- rhombohedral perovskite lanthanum aluminum oxide, +2.25% axial strain in the [11-20] direction: PBE (remark: doubtful) harmonic mean of the directional hole effective masses 1.058 m_0
- InAlO3 [R3c]: PBE+D3 (remark: doubtful) harmonic mean of the directional hole effective masses 2.603 m_0
- CuZn2AlS4 [I-42m]: PW91 harmonic mean of the directional hole effective masses 0.592 m_0
- YScInN3 [P3m1], [11-20], [1-100] shear strain component = +4.5%: PBE harmonic mean of the directional hole effective masses 0.452 m_0, E_strain 9.285 meV per atom, shearing stress 5.051 GPa
- GaScInN3 [P3m1]: PBEsol harmonic mean of the directional hole effective masses 0.628 m_0
- MgGeO2 [Pm]: r2SCAN (remark: doubtful) harmonic mean of the directional hole effective masses 3.568 m_0
- zirconium titanate (ZrTiO4) [P-4m2]: PBEsol (remark: doubtful) harmonic mean of the directional hole effective masses 1.548 m_0
- Na2TaNbO6 [P4/m], biaxial ε∥ = +3%, (001) plane: LDA (remark: doubtful) harmonic mean of the directional hole effective masses 1.661 m_0
- PbSiC2 [P3m1]: revPBE harmonic mean of the directional hole effective masses 0.319 m_0
- GeC3O8 [C2], +1% axial strain in the [100] direction: mBJ harmonic mean of the directional hole effective masses 2.708 m_0
- SnGe3S4 [Pm]: rev-vdW-DF2 harmonic mean of the directional hole effective masses 0.447 m_0
- rhombohedral double perovskite Ba2BiTaO6: PBEsol (remark: doubtful) harmonic mean of the directional hole effective masses 0.403 m_0
- ferroelectric orthorhombic zirconium oxide, +3% (100) biaxial strain, out-of-plane dimension fixed: PBE harmonic mean of the directional hole effective masses 1.848 m_0, E_strain 29.34 meV per atom, mean in-plane stress σ∥ (positive = tensile) 13.25 GPa
- CsLiSnN2 [P-4m2], +1% (001) biaxial strain, out-of-plane dimension fixed: r2SCAN (remark: doubtful) harmonic mean of the directional hole effective masses 1.607 m_0
- In2GaAlO6 [P-6m2]: RPBE+D3 harmonic mean of the directional hole effective masses 2.041 m_0
- K5AuO2I2 [Pbam], at p = 4 GPa: PBEsol (remark: doubtful: the result may have an error that comes from the set-up or the analysis) harmonic mean of the directional hole effective masses 3.782 m_0